optB86b-vdW run on pyrite-type PdSe₂, neutral vacancy on the Pd sublattice (VPd), 24-atom supercell, Pd-rich conditions (remark: doubtful: it includes the strain energy of another functional's geometry) finished: formation energy = 0.84 eV
vdW-DF-C09 run on KAg₃Se₂ (C2/m), neutral vacancy on the Ag sublattice (VAg) (next to 6 Ag and 3 Se), periodic cell with 36 atoms finished: theoretical gap between filled and empty levels = 0.000 eV
PBEsol run on Pt2GeSi, (001) film, about 7 Å thick (on the ordered crystal's own axes), with V for the outermost Ge finished: density of states within about 0.2 eV of the Fermi level = 0.601 states/eV per atom, spin polarisation near the Fermi level = 31.16 %, largest spin moment on one atom = 1.923 μB
PBE run on BaSrH₃NO₆ (P6̄) finished: volume = 12.7 Å³ per atom
PBE run on TiBiRu2O6 (R3) (remark: doubtful) finished: density of states within about 0.4 eV of the Fermi level = 0.420 states/eV per atom, spin polarisation near the Fermi level = -46.41 %
PET-MAD-S 1.6 (machine-learned potential) run on Cu₄Zn₂HfTiSe₈ (C2) finished: bulk modulus = 66 GPa
HSE06@PBE run on GaN, (001)-oriented film, ~8 Å thick finished: ionization energy = 5.36 eV
PBEsol run on GeSi₄ (R3̄m), Ga-on-Si substitution (GaSi) (site 1 of 4), 12.5% Ga-doped finished: theoretical gap between filled and empty levels = 0.000 eV
revPBE run on NiAl₅(100) surface (Cmmm), 3.9 Å slab finished: work function = 4.00 eV
PBEsol run on TaIrSi₂(100) surface (Pmn2₁), 10.3 Å slab (remark: doubtful: it includes the strain energy of another functional's geometry) finished: surface energy = 1.57 J/m²
r2SCAN run on WTeO₆(101̄0) surface (R3̄), 4.4 Å slab finished: ionization energy = 9.11 eV
r2SCAN run on CaBaHf₂O₆ (Amm2) finished: lattice constant a = 4.109 Å, lattice constant b = 8.139 Å, lattice constant c = 8.313 Å, density = 7.531 g/cm³, mean distance to the nearest neighbour = 2.152 Å, mean distance from Hf to its 6 nearest neighbours = 2.075 Å